formula; space group; system; functional; remark; result
InGaZnO₄ in a low-density amorphous state at 5.24 g/cm³; -; O atom (bonded to 1 In, 1 Ga and 1 Zn at 1.80 to 2.19 Å), defect-free, quenched sample 5; DFT-r2SCAN; "such values missed their lab check; a learned potential made the glass"; "¹⁷O quadrupole coupling C_Q (eQV_zz/h) -3.40 MHz; asymmetry parameter of the nuclear quadrupole interaction 0.75"
NH₂/NH-terminated β-Si₃N₄(0001) (6.0 and 6.0 nm⁻², respectively); -; reaction N-H* + SiH2Cl2 → N-SiHCl2* + H2 (first ligand exchange), 1.50 nm² cell; transition-state theory on HSE06-D3(BJ)//r²SCAN+rVV10; "r2SCAN+rVV10 missed its lab check on barriers; other bonds change too"; "log_10 r for barrier crossing from the gas phase (r in s⁻¹ per unoccupied site, p = 1 Torr, T = 100 °C) -6.1; log_10 r for barrier crossing from the gas phase (r in s⁻¹ per unoccupied site, p = 1 Torr, T = 200 °C) -4.7; log_10 r for barrier crossing from the gas phase (r in s⁻¹ per unoccupied site, p = 1 Torr, T = 300 °C) -3.8; log_10 r for barrier crossing from the gas phase (r in s⁻¹ per unoccupied site, p = 1 Torr, T = 400 °C) -3.2; common logarithm of the rate coefficient in s⁻¹ for reaction from the adsorbed state at T = 100 °C -2.6; common logarithm of the rate coefficient in s⁻¹ for reaction from the adsorbed state at T = 200 °C 0.5"
amorphous In-Ga oxide (In:Ga = 1:5); -; "O atom (bonded to 3 Ga; 2.85 Å from the defect) at an O vacancy holding one H (charge +1; as H on metal; the missing O was bonded to 3 Ga; nearest metals Ga at 1.9 Å, Ga at 2.1 Å, Ga at 2.3 Å, In at 3.0 Å and Ga at 3.4 Å)"; HSE06 on r²SCAN geometries; "such values missed their lab check; a learned potential made the glass"; ¹⁷O quadrupole coupling C_Q (eQV_zz/h) 4.91 MHz
wurtzite CoO(0001) with 5.7 bridging OH per nm² (a model of cobalt's native oxide); -; "reaction BuPO3H2 → O2P(OH)Bu* + H* (by O-H scission; BuPO3H2 = butylphosphonic acid), 1.40 nm² cell"; optB88-vdW//r²SCAN+rVV10; "not checked against measurements; this method nearly closes the oxide's gap"; annealed-surface reaction energy, separated reactants to adsorbed products -2.76 eV
GB self-diffusion in hcp Ti (along the (10-11)[1-210] symmetric tilt GB); -; -; DFT-r2SCAN; this method missed its lab check; "activation energy Q for diffusion parallel to [1-210], incl. any defect formation 1.71 eV; activation energy Q for diffusion parallel to [10-1-2], incl. any defect formation 2.61 eV"
Rh; Fm-3m; Al_Rh at the 60° 1/2⟨110⟩ dislocation, Burgers vector 1/2⟨110⟩, line along ⟨110⟩, glide plane (111), one defect per 8.0 Å of line; DFT-PBEsol; -; "distance between Al and its closest neighboring atom at the core 2.56 Å; q_Löwdin(Al) at the dislocation core -0.44 e; distance of the lowest-energy site from the dislocation core centre 3.0 Å; percentage excess in Voronoi volume at its preferred site in the pristine core 7.3 %"
product-side complex on the gas-phase silylation pathway from AlCl₃ + SiH₄ to Al(SiH₃)Cl₂ + HCl; -; singlet; ωB97X-D3(BJ); -; "relative entropy at 298 K and 1 bar (vs. separated reactants) -92.8 J/(mol K); sum of Hirshfeld charges on the atoms of the first reactant -0.06 e"
gaseous CF3C(OH)CC(O)CF3; -; -; ωB97M-V//ωB97X-D3(BJ); not checked against measurements; adiabatic electron affinity 3.38 eV
antipolar Pbca polymorph of Hf₀.₅Zr₀.₅O₂ co-substituted with aluminum (6.25% of metal sites) and gallium (6.25% of metal sites) and compensated by oxygen vacancies (3.12% of oxygen sites); -; stress-free, one quasi-random Hf14Zr14Al2Ga2O62 cell; HSE06 on r²SCAN+rVV10 geometries; "not checked against measurements; the polar phase is strongly distorted"; energy relative to the polar orthorhombic Pca2_1 phase 28.6 meV per formula unit
clean Al(111); -; P atom (bonded to 3 H, and to Al of the surface) of intact adsorbed PH3, coverage 0.91 per nm²; r²SCAN ΔSCF on r²SCAN+rVV10 geometries; its lab check passed, but had no case like this; P 2p3/2 BE (vs. EF, one-point calibration to experiment) 131.39 eV
gas-phase dissociative attachment (e + As(SH)₂ → SH⁻ + As(SH)); -; -; B2GP-PLYP-D3(BJ)//ωB97X-D3(BJ); not checked against measurements; 0 K thermochemical threshold energy 0.33 eV
free-standing (011) slab of monoclinic (P21/c) ZrO₂ with 8 cation layers; -; with 5 H2O taken up on each face per 38 Å² cell; r²SCAN+rVV10; this method missed its lab check; "surface energy per unit area (mean of both faces, relative to the crystal and free H2O at 0 K) -0.85 J/m2; integral adsorption energy per H₂O, starting from the uncovered film (negative for exothermic uptake) -1.254 eV"
Sc in place of Al paired with a vacancy of N at the 180° domain wall on (10-10) in wurtzite AlN; -; the zigzag inversion boundary IDB*, charge +1, defect at (0.333, 0.667, 0) and (0.333, 0.667, -0.5) of the non-polar parent's cell, one defect per 93 Å² of wall, wall moving held flat; LDA on r²SCAN+rVV10 geometries; not checked against measurements; pristine-wall migration barrier for the same area of wall 2.976 eV
a-BN with sp² hybridization; -; one Cl2 molecule, at one cell's lowest site, centred 3.02 Å from the nearest atom of the undisturbed glass, closest contact Cl to N 2.34 Å; r²SCAN on r²SCAN+rVV10 geometries; "not checked against measurements; the glass is a bond-switching model; for the intact gas, which may also react with the glass"; ΔE_sol (free gas → dissolved state, negative if exothermic) -0.20 eV
the aqueous cleavage of the Ge-H bond of GeH(SiH3)2-H (a cluster model of SiGe) by F⁻; -; 3 further explicit waters, etchant at 1 mol/L, direct path with no adduct; LC-ωPBE-D3(BJ)/SMD//B3LYP-D4; "this method missed its lab check; the change with temperature is unreliable; ωB97M-V's barriers for Ge and SiGe are far above those from measured etch rates"; log10(k_Eyring/s⁻¹) per bond at 80 °C with 1 mol/L etchant -17.2
amorphous In-Ga-Zn oxide (In:Ga:Zn = 5:1:6); -; "O atom (bonded to 1 In and 3 Zn; 3.11 Å from the defect) at an O vacancy holding one H (charge -1; as H on metal; the missing O was bonded to 1 In, 1 Ga and 2 Zn; nearest metals Zn at 2.0 Å, In at 2.1 Å, Zn at 2.3 Å, Ga at 2.4 Å and Zn at 2.9 Å)"; HSE06 on r²SCAN geometries; "such values missed their lab check; a learned potential made the glass; it may ionize in a larger cell; metals trap two of the electrons, and in HSE06 such forms are almost never as stable as charge +1"; ¹⁷O quadrupole coupling C_Q (eQV_zz/h) 2.44 MHz
cyclo[C(CH₂CH₃)(SiCl)CHCHCHCH](a) → cyclo[C(CH₂CH₃)(Si)CHCHCHCH](a) + Cl(a) step on a NiSi₂(111) slab with Si termination; -; -; rev-vdW-DF2; this method missed its lab check; activation energy (Ea) relative to the adsorbed reactant state 0.94 eV
In-Ga-Zn oxide (amorphous, 4:2:3 metal atomic ratio); -; "In atom (bonded to 5 O; 3.73 Å from the defect) at interstitial H (charge -1; as a hydroxyl; nearest metals Ga at 2.2 Å, Zn at 2.2 Å, Ga at 2.5 Å, Zn at 2.6 Å and In at 3.1 Å)"; HSE06 on r²SCAN geometries; "such values missed their lab check, which had only other elements; a learned potential made the glass; metals trap two of the electrons, and in HSE06 such forms are almost never as stable as charge +1; includes a lasting rearrangement of the glass"; ¹¹⁵In C_Q 352 MHz
cyclo-CH₂CH₂CHCHCH adsorption structure on TiN(100) with N/Ti surface termination; -; -; rev-vdW-DF2; -; "net charge of the adsorbed species by Bader analysis -0.56 e; adsorption-induced work function shift Δφ for a surface area of 1.07 nm² per adsorbate 0.12 eV; wavenumber of the stiffest harmonic adsorbate mode 3094 1/cm"
monoclinic HfO2; P21/c; interstitial B, charge +2, spin 1/2, about C1 symmetry, nucleus: O with 1 B at 1.44 Å and 3 Hf at 2.20 to 2.31 Å, 1.44 Å from the atom with the most spin; DD-PBE0 on HSE06 geometries; this charge is never the stable one; "a_iso(¹⁷O) -17.5 MHz; axial component of the ¹⁷O hyperfine tensor, (A∥ − A_iso)/2 -6.17 MHz; net spin within the atom's Voronoi cell 0.040 electrons"
O_Te + V_Te pair on opposite faces of a free-standing 2H-MoTe₂ monolayer; -; -; dielectric-dependent range-separated hybrid r²SCAN; -; "equilibrium charge state at midgap 0.00 e; highest stable charge state 1 e; lower end of the range of stable charges -1 e"
La-substituted wurtzite Al₀.₆₇Sc₀.₃₃N (16.7% cation-site substitution); -; stress-free, one quasi-random Al24Sc16La8N48 cell; DFT-HSE06; -; "ε⊥^S (static, E ⊥ c) 12.86; εzz (static, z ∥ c) at constant strain 16.27"
α-Al₂O₃(0001) (hydroxylated, 15.3 μ-OH/nm²); -; ordered monolayer of the aminosilane C16H21NSi (O-H* + R-SiMe2(NMe2) → O-SiMe2R* + HNMe2, R = biphenyl-4-yl); r²SCAN+rVV10 on rev-vdW-DF2 geometries; "not checked against measurements; a small difference, which magnifies errors; at one density or more, includes a rearrangement of the surface"; differential reaction energy per molecule from 2.56 to 3.41 molecules/nm² (negative = favorable) 3.6 eV
LaIr3B2; P6/mmm; r2SCAN structure; LAK; -; Fermi velocity averaged over the Fermi surface 5.49 ×10⁵ m/s